compound & case & functional & common logarithm of the rate constant of the back reaction in s⁻¹ per site, at 300 °C and unit coverages \\
\hline
surface reaction CH$_{3}$CH$_{2}$OH(ads) → CH$_{2}$CH$_{2}$OH(ads) + H(ads) on Ru(0001) precovered with 1.9 ethylcyclopentadienyl groups per nm² & A = 1.59 nm² & harmonic transition-state theory on RPBE//rev-vdW-DF2 & -0.2 \\